First-principles data

Compound, Space group, Case, Functional, Remark, Electron effective mass [mₑ], lab value
SnNa2Cl4, Cmmm, -, r²SCAN, doubtful, 0.70, -
PdTe2Br6, P-1, at 2 gigapascals, HSE06+D3(BJ), -, 0.49, -
ZnScInO4, R3m, -, optB86b-vdW, -, 0.26, -
C6H6BFO2, P21/c, -, BLYP+D3(BJ), -, 3.11, -
C17H13F3O5S, P-1, at 2 gigapascals, r2SCAN+D3(BJ), -, 3.75, -
As2S2Se, R-3m, -, r2SCAN+D3(BJ), doubtful, 0.19, -
2H-GaCuO2, P63/mmc, +1% uniaxial strain parallel to [0001], PBEsol, -, 0.45, -
SnK2Cl4I2, I4/mmm, -, r²SCAN, -, 0.40, -
CO2, P42/mnm, at 1.5 gigapascals, HSE06+D3(BJ), -, 0.74, -
Pb5Sr3O8, I4mm, -, r²SCAN, -, 0.91, -
rhombohedral MoS2, -, shear strain of +2.25% between the [11-20] and [0001] directions, GFN1-xTB (tight binding), doubtful: it relaxed to a cell whose proportions differ from the given one's by over 8%, 0.79, "MoS2 (P63/mmc): electron mass 0.85 m_e (approximate, electron-doped surface layer, density of order 1e13 cm-2, ARPES)"
LiNO3, R-3c, +1.5% uniaxial strain parallel to [1-100], PBEsol, doubtful, 3.91, -
NaHTe, P4/nmm, -, rev-vdW-DF2, -, 0.34, -
ordered Pb4CdSe0.5S2.5Te2, Cm, -, PBEsol, doubtful, 0.19, -
RbHg2ScTe4, I222, -, vdW-DF-cx, -, 0.64, -
RbRhS2, R3m, -, BEEF-vdW, -, 0.48, -